{"formula": "gas-phase formation of Sn(C2H5)Cl and Al(C2H5)2Cl from SnCl2 and Al(C2H5)3 via ligand exchange", "xc": "ωB97X-D3(BJ)", "Sn-Cl distance (reacting bond in the first reactant) [Å]": 2.35, "Sn-Cl Mayer bond order (reacting bond in the first reactant)": 1.01, "Hirshfeld charge on the Sn in the first reactant [e]": 0.49, "Al-C distance (reacting bond in the second reactant) [Å]": 1.96, "Al-C Mayer bond order (reacting bond in the second reactant)": 1.03, "Hirshfeld charge on the Al in the second reactant [e]": 0.57}
{"formula": "prereaction complex for the ligand exchange SnCl2(g) + In(CH3)3(g) → Sn(CH3)Cl(g) + In(CH3)2Cl(g)", "case": "singlet", "xc": "ωB97X-D3(BJ)", "Sn-Cl distance (bond that the reaction breaks) [Å]": 2.35, "Sn-Cl Mayer bond order (bond that the reaction breaks)": 0.97, "In-C distance (bond that the reaction breaks) [Å]": 2.23, "In-C Mayer bond order (bond that the reaction breaks)": 0.80, "Sn-C distance (bond that the reaction forms) [Å]": 2.83, "Sn-C Mayer bond order (bond that the reaction forms)": 0.30}
{"formula": "SnCl3 + SiCl4 abstraction channel of the gas-phase SnCl4 + SiCl3 reaction", "xc": "ωB97X-D3(BJ)", "Sn-Cl distance (reacting bond in the first reactant) [Å]": 2.28, "Sn-Cl Mayer bond order (reacting bond in the first reactant)": 1.04, "Hirshfeld charge on the Sn in the first reactant [e]": 0.56}